First-principles data

Calculations on NbV4Rh5 [P4/mmm] (+2.4% uniaxial strain along [100], other dimensions held) with optPBE-vdW yield a D(E) averaged from about 0.2 eV below to about 0.2 eV above E_F of 1.144 states/eV per atom.